{"formula": "KZn₄P₃", "sg": "R3̄m", "case": "gallium substituting for zinc (4-fold site), substitution level 1/16", "xc": "HSE06", "theoretical widest gap near the Fermi level [eV]": 0.407, "theoretical gap between filled and empty levels [eV]": 0.000}
{"formula": "InGaO₃", "sg": "Cmc2₁", "experiment": "InGaO3 (β-Ga2O3 type, C2/m): band gap = 3.3 eV (approximate)", "xc": "TASK", "theoretical band gap [eV]": 3.20}
{"formula": "SrPbTi₂O₆", "sg": "C2/m", "case": "neutral titanium vacancy (site 2 of 2), cell size N_atoms = 40", "experiment": "Pb0.5Sr0.5TiO3 (alloy): optical gap = 3.55 eV (film)", "xc": "HISS", "theoretical widest gap near the Fermi level [eV]": 3.203, "theoretical gap between filled and empty levels [eV]": 3.203}
{"formula": "rock-salt zirconium nitride", "sg": "Fm3̄m", "case": "rhodium substituting for zirconium, substitution level 1/16", "xc": "HSEsol", "density of states within about 0.4 eV of the Fermi level [states/eV per atom]": 0.240}
{"formula": "(112̄0)-oriented TiMoAlC surface", "sg": "P6₃mc", "case": "film thickness 4.5 Å", "xc": "PET-OMAD-S (machine-learned potential)", "surface energy [J/m2]": 2.73}
{"formula": "Au₂PdSn", "sg": "I4̄m2", "case": "silver substituting for palladium, substitution level 1/8", "xc": "HSE06", "remark": "doubtful", "density of states within about 0.4 eV of the Fermi level [states/eV per atom]": 0.355}
{"formula": "strontium phosphide", "sg": "P3̄m1", "case": "neutral hydrogen interstitial defect, in the phosphorus-rich limit, using a cell of 30 atoms", "xc": "SevenNet-l3i5 (machine-learned potential)", "defect formation energy [eV]": 0.01}
{"formula": "Sc₃Co₂Si₃", "sg": "Cmcm", "case": "antimony substituting for silicon (next to 3 Co, 5 Sc and 1 Si), substitution level 1/18", "xc": "HSE06", "substitution energy [eV]": 0.56}
{"formula": "(001)-oriented TiVGe surface", "sg": "P4/nmm", "case": "film thickness 14.0 Å", "xc": "r2SCAN+rVV10", "density of states within about 0.2 eV of the Fermi level [states/eV per atom]": 0.726, "spin polarisation near the Fermi level [%]": 34.57, "largest spin moment on one atom [μB]": 0.853}
{"formula": "Y₃PdCu₂", "sg": "P4/mmm", "xc": "WC", "remark": "doubtful: it includes the strain energy of another functional's geometry", "energy of formation [eV/atom]": -0.45}
{"formula": "Cd₃SnSe₄", "sg": "I4̄2m", "xc": "r2SCAN+D3(BJ)", "remark": "doubtful: it includes the strain energy of another functional's geometry", "energy of formation [eV/atom]": -0.55}
{"formula": "(010)-oriented Pt₅Ni surface", "sg": "Cmmm", "case": "film thickness 17.4 Å", "xc": "PBEsol", "surface energy [J/m2]": 2.12}
{"formula": "Ba₂OHI", "case": "slab cut parallel to the (100) plane, ca. 12 Å thick, in the ordered crystal's own setting, outermost Ba sites occupied by Ca", "xc": "r2SCAN", "theoretical band gap [eV]": 3.86}
{"formula": "beta-Al2TiO5", "sg": "Cmcm", "xc": "PBEsol+DMFT", "largest lasting moment of a d shell in the paramagnet [μB]": 0.054, "largest instantaneous moment of a d shell [μB]": 1.172}
{"formula": "Sc₂MoGa₅", "sg": "I4mm", "xc": "HSE06", "density of states within about 0.4 eV of the Fermi level [states/eV per atom]": 0.333}
{"formula": "(112̄0)-oriented Sc₂SnN surface", "sg": "R3̄m", "case": "film thickness 9.8 Å", "xc": "PBEsol", "work function [eV]": 3.14}